Computed values

Ag2NaLiZn2Se4 in C222 by r²SCAN -> orientationally averaged effective hole mass (harmonic average) 0.769 m₀
SrZnC2O6 in R-3 by mBEEF -> orientationally averaged effective hole mass (harmonic average) 2.834 m₀
BaZrSi2O7 in C2 by PBEsol (remark: doubtful) -> orientationally averaged effective hole mass (harmonic average) 1.884 m₀
silver cadmium aluminum telluride (AgCd2AlTe4) in I-42m by r²SCAN -> orientationally averaged effective hole mass (harmonic average) 0.328 m₀
BAl2P2As in I-4m2 by r²SCAN -> orientationally averaged effective hole mass (harmonic average) 0.303 m₀
calcium magnesium antimonide (CaMg2Sb2) in P-3m1, +3% biaxial strain in the (0001) plane, other dimensions held by LDA -> orientationally averaged effective hole mass (harmonic average) 0.186 m₀
ScGaAl2N4 in Cmmm by TASK -> orientationally averaged effective hole mass (harmonic average) 0.601 m₀
indium aluminum arsenide (In3Al4As7) in R3m by SOGGA11 -> orientationally averaged effective hole mass (harmonic average) 0.163 m₀
BaSb2O4 in R-3m by optB88-vdW -> orientationally averaged effective hole mass (harmonic average) 1.172 m₀
Al6P3AsSb2 in P3m1 by r²SCAN -> orientationally averaged effective hole mass (harmonic average) 0.286 m₀
In4Bi3SbS4 in P1 by HSE06+D3(BJ) (remark: doubtful: it relaxed to a cell whose proportions differ from the given one's by over 8%) -> orientationally averaged effective hole mass (harmonic average) 0.340 m₀, largest normal-mode wavenumber at the simulation cell's Brillouin-zone center 292.7 cm^-1, energy relative to the composition-weighted average of InSbS and InBiS in their C2/m forms 0.275 meV per atom
sodium lead mercury chloride (Na2PbHgCl6) in R3 by PBEsol -> orientationally averaged effective hole mass (harmonic average) 1.232 m₀, GH 7.47 GPa, aggregate Young's modulus Y (VRH) 20.49 GPa, c11 37.02 GPa, c12 22.48 GPa, c13 21.63 GPa
Zn6S3TeSe2 in C2 by r²SCAN -> orientationally averaged effective hole mass (harmonic average) 0.334 m₀, largest normal-mode wavenumber at the simulation cell's Brillouin-zone center 299.4 cm^-1, energy relative to the composition-weighted average of Zn2STe and Zn2SSe in their P-4m2 forms 4.007 meV per atom
RbMg4PAs2 in P4/mmm by mBJ -> orientationally averaged effective hole mass (harmonic average) 0.875 m₀
Al2GeTe in I-42d by optPBE-vdW -> orientationally averaged effective hole mass (harmonic average) 0.191 m₀, GH 28.65 GPa, aggregate Young's modulus Y (VRH) 71.77 GPa, c11 74.26 GPa, c12 35.49 GPa
lithium hafnium sulfide (Li4HfS4) in I-42m by OFR2 -> orientationally averaged effective hole mass (harmonic average) 1.521 m₀